Calculated properties

Task: estimate the RPBE result for CaCu3O5Sr (Imm2, no. 44) (remark: doubtful: the cell and its end members may not have kept one structure).
Answer: enthalpy of mixing ΔH_mix from the Immm end members Sr2Cu3O5 and Ca2Cu3O5 7.442 meV/atom